Within HISS, AgEuSn3 (space group I4mm) is found to have a calculated band gap of 0.00 eV.